orthorhombic Pb4SnTe5(100) in Immm, 9.1 Å slab / r²SCAN / ionisation energy 4.72 eV
SnAs in I4mm / HSE / DOS within ~0.4 eV of EF 0.239 states/eV per atom
orthorhombic CaMg2MnSe4 in Fmmm, neutral Ca vacancy, calculated in a cell of 32 atoms / r²SCAN / M_tot per cell 0.000 Bohr magnetons / largest on-site spin moment 4.426 Bohr magnetons
Mg5In2Sn2, (001)-oriented film, thickness: approx. 12 Å, indexing: ordered cell, substitution: Al for outermost In / HSE / work function 3.75 eV
hexagonal SrCuBi in P-6m2 / LDA / DOS within ~0.2 eV of EF 0.270 states/eV per atom / average electron speed at the Fermi level 3.837 10⁵ m/s
FeCoN2 in P-4m2 / r²SCAN / cell volume per atom 9.3 Å³ per atom
trigonal Sc3ZnAl3Ge2 in P31m, neutral native Al interstitial, calculated in a cell of 27 atoms / r2SCAN+SOC / DOS within ~0.4 eV of EF 0.435 states/eV per atom
rhombohedral LiCrSe2(11-20) in R-3m, 3.7 Å slab / GGA-PBEsol / work function 4.52 eV
trigonal VWTaC3 in P3m1, Ti-on-vanadium substitution, 1 out of 4 / HSE / DOS within ~0.4 eV of EF 0.321 states/eV per atom
VW2Ge3Si3 in I4mm, (110) surface, 9.1 Å film / GAM (remark: doubtful: it includes the strain energy of another functional's geometry) / surface formation energy 2.62 J/m2
monoclinic CdMn2Br6 in C2/m, 2D form, 2 monolayers / HSE / calculated Eg 4.11 eV
tetragonal MgHf2Ir3(101) in P4/mmm, 9.0 Å slab / LDA (remark: doubtful: it includes the strain energy of another functional's geometry) / surface formation energy 2.60 J/m2
orthorhombic ZnO(010) in Pbca, 9.6 Å slab / HSE / nearest-neighbor distance averaged over all atoms 1.913 Å / vertical distance between the film's topmost and bottommost nuclei 7.897 Å / closest atom–atom distance 1.857 Å
orthorhombic PtNi2 in Cmcm / r2SCAN+rVV10 / magnetic moment per atom 0.66 μB per atom
orthorhombic Al3InSbTe3 in Immm / GGA-PBEsol / ΔHf -0.18 eV atom⁻¹
tetragonal UCuSb2(100) in P4/nmm, 4.3 Å slab / r²SCAN (remark: doubtful: it includes the strain energy of another functional's geometry) / surface formation energy 0.70 J/m2
WCo5 in Pm / r²SCAN / DOS within ~0.4 eV of EF 0.906 states/eV per atom / spin polarization around the Fermi energy -44.36 %
Sr4SiGeF16 in C2/m / GGA-PBEsol (remark: doubtful) / orientationally averaged effective hole mass (harmonic average) 2.521 m0
Zr6AlAs2, (10-10)-oriented film, thickness: approx. 13 Å, indexing: ordered cell, substitution: Sc for outermost Zr / GGA-PBEsol / calculated Eg 0.00 eV
monoclinic BaSrSH2 in C2/m / LDA (remark: doubtful: it includes the strain energy of another functional's geometry) / ΔHf -1.25 eV atom⁻¹
hexagonal Pd3Ni3Ge2Si(10-10) in P-62m, 16.1 Å slab / r²SCAN / surface formation energy 1.57 J/m2
trigonal CsRbZn2P2 in P-3m1 / HLE16 / orientationally averaged electronic relative permittivity εr,∞ 5.789 / polarization-averaged long-wavelength refractive index 2.406
monoclinic Hf5CN4(110) in C2/m, 12.1 Å slab / r²SCAN / nearest-neighbor distance averaged over all atoms 2.165 Å / vertical distance between the film's topmost and bottommost nuclei 11.15 Å / closest atom–atom distance 1.998 Å
HfFeIr2Co2Ga2 in P-4m2 / r²SCAN / DOS within ~0.4 eV of EF 0.433 states/eV per atom / spin polarization around the Fermi energy 10.92 % / largest on-site spin moment 3.032 Bohr magnetons